Calculated properties

HSE06-D3(BJ) on r2SCAN+rVV10 geometries predicts that one H2 molecule on free-standing monolayer h-BN with a triangular 16-atom hole (ten B and six N) whose 12 rim atoms are replaced by O (physisorption site on the upper side (defect sides inequivalent after relaxation)) has a computed gap between the filled and empty levels at Γ (in a periodic sheet of 112 atoms) of 6.05 eV.
PBE0-D3(BJ) on a saddle from the learned potential OrbMol-v2 gives the gas-phase protolysis Ru(acac)2(CO)2 + HCOOH → Ru(HCOO)(acac)(CO)2 + Hacac (Hacac: acetylacetone (enol), acac: acetylacetonate) (remark: not checked against measurements; DFT didn't confirm this saddle) a transition-state electronic energy relative to the separated reactants (singlet path) of 26.4 kJ/mol.
RPBE ΔSCF on r2SCAN+rVV10 geometries predicts that a Cl atom (in Cl3MoO; bonded to Mo, and to Ir of the surface) of reacted MoOCl4 (split into Cl3MoO (on Ir and O) and Cl (on Ir)) on Ir(111) with a quarter monolayer of O adsorbed at fcc hollows in a (2×2) pattern (adsorbed at an areal density of 0.98/nm²) (remark: not checked against measurements; other products may be lower) has a core-level Cl 2p3/2 binding-energy shift (relative to Cl bonded to Mo in gaseous MoOCl4, after adding the adsorbate-free surface's work function) of -2.07 eV.
RPBE//rev-vdW-DF2 predicts that Zn(C₂H₅)₂ adsorbed on O-precovered Ru(0001) with 9.8 O atoms per nm² (slab area 1.02 × 10⁻¹⁴ cm² per cell) (remark: the same calculation in rev-vdW-DF2 missed its lab check on clean surfaces; it may split as it lands) has an adsorption energy (negative if bound) of 0.24 eV.
ωB97M-V/C-PCM//B3LYP-D4 predicts that the breaking of the Al-N bond in a cluster model of AlN, AlCl₂(H₂O)-NH₂, on reaction with H₃PO₄ in the aqueous phase (3 additional explicit H₂O, etchant at 1 mol L⁻¹, path starting with binding of the new group at the metal center) (remark: this method missed its lab check; includes the metal's uptake of water; the metal may hold too few waters) has a Gibbs energy of the reactant complex relative to the separated reactants (25 °C) of -33.8 kJ/mol, a Gibbs energy of the first transition state relative to the separated reactants (Al-O forms, 25 °C) of 16.0 kJ/mol, a Gibbs energy of the first intermediate relative to the separated reactants (with the bond whole and a new group other than water on the metal, 25 °C) of -3.8 kJ/mol, a Gibbs energy of the second transition state relative to the separated reactants (3 H transfers, 25 °C) of 2.5 kJ/mol, a Gibbs energy of the second intermediate relative to the separated reactants (with the bond whole and a new group other than water on the metal, 25 °C) of -60.9 kJ/mol and a Gibbs energy of the third transition state relative to the separated reactants (Al-N breaks and H transfer, 25 °C) of 4.4 kJ/mol.
ωB97X-D3(BJ) predicts that the transition state of the gas-phase ligand exchange Cu(P(CH3)3)(acac) + SiH3N(CH3)2 → Cu(N(CH3)2)(P(CH3)3) + SiH3OC(CH3)(CHC(CH3)(O)) (singlet path; acac: acetylacetonate) has a Cu-O distance (breaking bond) of 1.99 Å, a Cu-O Mayer bond order (breaking bond) of 0.42, a Si-N distance (breaking bond) of 1.77 Å, a Si-N Mayer bond order (breaking bond) of 1.01, a Cu-N distance (forming bond) of 3.02 Å and a Cu-N Mayer bond order (forming bond) of 0.00.
LAK on r2SCAN geometries predicts that a Ga atom (bonded to 5 O; 2.69 Å from the defect) at interstitial H (charge -1; as a hydroxyl; nearest metals Ga at 2.4 Å, Ga at 2.7 Å, Ga at 2.7 Å, In at 2.7 Å and In at 2.8 Å) in amorphous In-Ga-Zn oxide (In:Ga:Zn = 1:3:2) (remark: such values missed their lab check; a learned potential made the glass; metals trap two of the electrons, and in HSE06 such forms are almost never as stable as charge +1) has a quadrupole coupling C_Q of ⁷¹Ga of -14.3 MHz.
ωB97X-D3(BJ) predicts that the gas-phase ligand exchange Pt(acac)2 + SiH(CH3)3 → PtH(acac) + Si(CH3)3(OC(CH3)(CHC(CH3)(O))) (acac: acetylacetonate) has a reaction entropy at 298 K and 1 bar of 76.3 J/(mol K) and a zero-point contribution to the reaction enthalpy of -8.3 kJ/mol.
LAK on r2SCAN geometries predicts that an O atom (bonded to 2 In and 1 Ga; 1.75 Å from the defect) at interstitial H (charge +1; as a hydroxyl; nearest metals In at 2.6 Å, Ga at 2.7 Å, In at 2.7 Å, In at 2.9 Å and In at 3.0 Å) in amorphous indium gallium zinc oxide with an atomic ratio of In:Ga:Zn = 3:1:1 (remark: such values missed their lab check; a learned potential made the glass) has a quadrupole coupling C_Q of ¹⁷O of 2.05 MHz.
RPBE on rescaled r2SCAN geometries gives Br trapped at a vacancy of Si in NiSi [Pnma] (Br next to 6 Ni and 2 Si, including the vacancy's formation, Br taken from HBr with release of H2, removed Si referred to the pure element) (remark: not checked against measurements) a solution energy (without zero-point energy) of 3.79 eV and a solution energy (with zero-point energy from r2SCAN) of 3.80 eV.
HSE06 gives In-site Cd (Cd_In) in bixbyite indium oxide [No. 206] (charge +1, spin 1, on the In site with 6 O at a mean 2.19 Å, about C2 symmetry, nucleus: Cd with 6 O at 2.15 to 2.36 Å, part of the defect, 2.34 Å from the atom with the most spin) (remark: a lower, rearranged state exists; the isotropic part lacks core polarization) a principal ¹¹¹Cd hyperfine value (smallest in size) of 377 MHz, a principal ¹¹¹Cd hyperfine value (middle in size) of 393 MHz and a principal ¹¹¹Cd hyperfine value (largest in size) of 410 MHz.
optB88-vdW on rev-vdW-DF2 geometries gives an ordered monolayer of the aminosilane C10H17NSi (O-H* + R-SiMe2(NMe2) → O-SiMe2R* + HNMe2, R = phenyl) on hydroxylated wurtzite ZnO(0001), with 5.6 bridging OH per nm² (remark: this kind of calculation missed its lab check; the polar slab has an unscreened field; at one density or more, includes a rearrangement of the surface) a packing density with the lowest energy per molecule (out of 2.22 and 2.77) of 2.22 molecules/nm².
r2SCAN+rVV10//rev-vdW-DF2 gives the reaction CuI* + H* → Cu* + HI* on Al-terminated θ-CuAl2(001) precovered with 19.2 H per nm² (1.46 nm² cell) (remark: the same calculation in rev-vdW-DF2 missed its lab check on clean surfaces' barriers; the layer rearranges into a higher form than its reference, and a lower one may exist; the path's real top is probably higher; only an estimate, as no saddle converged; the clean surface's value is doubtful) an energy of the transition state less that on the clean surface, both relative to the gas of -0.51 eV.
r2SCAN ΔSCF gives a Ga atom (neighbours O at 1.77, 1.82 and 1.88 Å; H at 1.60 Å; nearest metal Zn at 2.93 Å; 1.59 Å from the defect) at an O vacancy holding one H (charge +1; as H on metal; the missing O was bonded to 2 Ga and 1 Zn; nearest metals Ga at 1.6 Å, Ga at 2.0 Å, Zn at 2.5 Å, Zn at 3.1 Å and Zn at 3.3 Å) in amorphous gallium-zinc oxide (1:1 Ga:Zn) (remark: not checked against measurements; a learned potential made the glass; without the cell's charged background, about 0.2 eV higher per unit of positive charge) a core-level Ga 2p binding-energy shift (relative to its element's mean in the defect-free film) of 0.25 eV.
HSE06 on r2SCAN+rVV10 geometries predicts that monoclinic (P21/c) HfO2 with Y on 6.25% of the cation sites and compensating vacancies on 1.56% of the O sites (clamped to the polar phase's (001) plane at +1% biaxial strain, in its own lowest orientation, one quasi-random Hf30Y2O63 cell) (remark: not checked against measurements) has a highest filled level relative to the polar Pca21 film's (aligned at the anions) of -0.05 eV and a lowest empty level relative to the polar Pca21 film's (aligned at the anions) of 0.17 eV.
ωB97M-V//r2SCAN+rVV10 predicts that trisilylamine adsorbed on α-cristobalite SiO2(101) with 4.9 F per nm² (adsorbed without dissociation, 0.61/nm²) (remark: not checked against measurements) has an adsorption energy (negative if bound) of -0.45 eV.
optB88-vdW//rev-vdW-DF2 predicts that the reaction Zr(CH3O)(MeCp)(CH3)* → Zr(CH3O)(MeCp)* + CH3* on Al-terminated D023-ZrAl3(110) (remark: the same calculation in rev-vdW-DF2 missed its lab check) has an activation barrier from the adsorbed reactant of 0.28 eV.
PBEsol ΔSCF on r2SCAN geometries predicts that the S-Ca pair (S_N–Ca_Al) in wurtzite aluminum nitride (charge 0, atom: Ca with 4 N at 2.17 to 2.52 Å and 1 S at 2.47 Å, part of the defect) (remark: such values missed their lab check, which had only other elements) has a core-level Ca 2p binding-energy shift (relative to Ca on Al's site at charge -1) of 0.24 eV.
r2SCAN-D4//ωB97X-D3(BJ) predicts that the gas-phase dissociative electron attachment e⁻ + AsMe2(NEt2) → AsMe(NEt2) + CH3⁻ (remark: not checked against measurements) has a thermochemical threshold energy at 0 K of 2.44 eV.
HSE06 ΔSCF on r2SCAN geometries predicts that a Zn atom (with a share of the trapped electrons; neighbours O at 1.95, 1.99 and 2.13 Å; nearest metal In at 2.60 Å; 3.48 Å from the defect) at interstitial H (charge -1; as a hydroxyl; nearest metals Zn at 2.4 Å, In at 2.8 Å, In at 2.9 Å, In at 3.0 Å and In at 3.1 Å) in amorphous indium-zinc oxide (2:1 In:Zn) (remark: not checked against measurements; a learned potential made the glass; metals trap two of the electrons, and in HSE06 such forms are almost never as stable as charge +1; without the cell's charged background, about 0.2 eV higher per unit of positive charge) has a core-level Zn 2p binding-energy shift (relative to its element's mean in the defect-free film) of 0.27 eV.
HISS + one-dimensional multiphonon theory with HSE06 coupling gives an interstitial Ta atom (Taᵢ) in beta-silicon nitride [No. 176] (total spin moment of 2 μB in the +3 charge state and 3 μB in the +2 charge state) (remark: the repulsion is overstated; such values missed their lab check badly, and real capture can be far faster) a direct multiphonon capture cross-section at 300 K (hole capture at charge +2) of 5.9e-24 cm².
ωB97M-V//ωB97X-D3(BJ) predicts that the gas-phase dissociative electron attachment e⁻ + CoCp(CO)(OH2) → CoCp(CO)⁻ + H2O (remark: not checked against measurements; a ground state's spin is unsure; spin-contaminated) has a thermochemical threshold energy at 0 K of -0.52 eV.
r2SCAN ΔSCF on r2SCAN+rVV10 geometries predicts that a surface Al atom (bonded to 4 O and F, and to O of the adsorbate; 1.7 Å below the adsorbate-free surface's top heavy atom) beside intact adsorbed hexafluoroacetylacetone (enol) on F/a-Al₂O₃ at 7.2 F atoms nm⁻² (adsorbed at an areal density of 0.90/nm²) (remark: its lab check passed, but had no case like this; one small patch, and a learned potential made the glass; the surface is metastable, as it has a lower form; its calibration, in a metal, may not carry over) has a core-level Al 2p3/2 binding energy (from the vacuum level of the adsorbate-free surface, calibrated to one measured line) of 81.92 eV.
HSE06 on r2SCAN geometries gives a Ga atom (bonded to 4 O at 1.81 to 1.86 Å) (the lower in coupling of 2 such) in amorphous In-Ga oxide (In:Ga = 1:5) (defect-free, quenched sample 3) (remark: such values missed their lab check; a learned potential made the glass) a quadrupole coupling C_Q of ⁷¹Ga of -17.3 MHz.